Simulation summary

Within DFT (r2SCAN), the Mn-Fe-Rh compound Mn3FeRh4 (Pmmm, orthorhombic) is found to have an electronic DOS at the Fermi energy of 0.40 per eV per atom.
the Y-Co-Ag compound Y3CoAg (P-1, triclinic) was studied in DFT (r2SCAN), where its mean Bader basin volume V_Bader of Y equals 20.2 Å3, its mean Bader basin volume V_Bader of Co equals 28.7 Å3 and its mean Bader basin volume V_Bader of Ag equals 34.9 Å3.
the Pd-Ag-Sn compound Pd2AgSn8 (C2/m, monoclinic) was studied in DFT (r2SCAN), where its reflectance at 450 nm equals 69 %, its reflectance at 550 nm equals 70 %, its reflectance at 633 nm equals 72 % and its reflectance at 650 nm equals 72 %.
Within DFT (r2SCAN), LaNi2Si (Cmcm) is found to have a Ni–Si nearest-neighbor distance of 2.31 Å and a La–Ni nearest-neighbor distance of 3.02 Å.
lutetium carbodiimide (Lu2(CN2)3) (R-3c, rhombohedral) was studied in r²SCAN+SOC, where its VB spin splitting equals 0.00 meV, its valence-band spin-splitting coefficient α equals 0.00 eV Å, its CB spin splitting equals 0.00 meV and its spin-splitting parameter α of the conduction band equals 0.00 eV Å.
americium(III) chloride (AmCl3) (P63/m, hexagonal) was studied in DFT (r2SCAN), where its K/G equals 1.92, its vl equals 3.39 km/s, its transverse elastic wave velocity vt equals 1.88 km/s, its vm equals 2.09 km/s, its θD equals 212 K and its minimum lattice contribution to the thermal conductivity equals 0.46 W/mK.
Within r²SCAN+rVV10, (H3O)Br·H2O (P21/c, monoclinic) is found to have an elastic tensor component C46 of -2.0 GPa.
Within DFT (r2SCAN), CaBi2F8 (C2/m) is found to have a number of 6s electrons per bismuth atom in filled states of 1.9, a barycentre of the filled part of the Bi 6s band referenced to the valence band edge Ev of -7.06 eV, a number of 6p electrons per bismuth atom in filled states of 0.9, a barycentre of the filled part of the Bi 6p band referenced to the valence band edge Ev of -4.11 eV, a number of 2p electrons per fluorine atom in filled states of 5.7 and a barycentre of the filled part of the F 2p band referenced to the valence band edge Ev of -2.71 eV.
the Zr-Nb-Pd compound Zr2Nb2Pd (I4/mmm, tetragonal) was studied in DFT (r2SCAN), where its Zr 4d projected DOS at the Fermi level (states/eV per Zr atom) equals 0.83, its Nb 4d projected DOS at the Fermi level (states/eV per Nb atom) equals 0.91 and its Pd 4d projected DOS at the Fermi level (states/eV per Pd atom) equals 0.16.
Within DFT (r2SCAN), the Pd-Au-Ga compound Pd4AuGa (Cmmm, orthorhombic) is found to have a real relative permittivity (n² − k²) at 633 nm of -9.3 and an absorptive part ε2 of the complex permittivity for 633 nm light of 15.
delta-yttrium sulfide was studied in DFT (r2SCAN), where its ΔE(VB1–VB2) equals 0.13 eV.
Within DFT (r2SCAN), the Sc-Pt-In compound Sc12Pt6In (Im-3, cubic) is found to have a number of 3d electrons per scandium atom in filled states of 1.8, an EF-referenced center of mass of the occupied Sc 3d partial DOS of -1.79 eV, a number of 5d electrons per platinum atom in filled states of 9.0, an EF-referenced center of mass of the occupied Pt 5d partial DOS of -3.83 eV, a number of 5s electrons per indium atom in filled states of 1.3 and an EF-referenced center of mass of the occupied In 5s partial DOS of -5.85 eV.
Within r²SCAN+rVV10 shifted to the HSE06 gap, C30H20Cd3N14S12 (P-1, triclinic) is found to have a refractive index (589 nm, 33° from c) of 1.82, a 589 nm refractive index along an indicatrix axis inclined at 37° to b of 2.03 and a n (λ = 589 nm, E at 13° to a) of 2.10.
the Ce-Co-Ru compound Ce2CoRu (Pmmn, orthorhombic) was studied in DFT (r2SCAN), where its unsigned quadrupole coupling constant (QCC) of Ru equals 239 MHz and its maximum ruthenium nuclear quadrupole resonance (NQR) frequency equals 69.2 MHz.
Within DFT (r2SCAN), Li2ScInO4 (lithium scandium indium oxide) (P2/m, monoclinic) is found to have a ⟨q_Bader⟩(Li) of 0.91 e, a ⟨q_Bader⟩(Sc) of 2.06 e, a ⟨q_Bader⟩(In) of 1.87 e and a ⟨q_Bader⟩(O) of -1.44 e.
Within DFT (r2SCAN), Sc4Ru3Si (scandium ruthenium silicide) (P4/mmm, tetragonal) is found to have an unscreened free-carrier plasma energy ħω_p of 5.49 eV, an unscreened plasma energy (minimum over polarisation directions) of 3.44 eV, an energy of the lowest-lying plasmon of 12.53 eV, a plasmonic quality factor −ε1/ε2 at 633 nm of 0.02, a solar absorptance αs (opaque) of 43 % and a daylight transmittance of a 10 nm film of 29 %.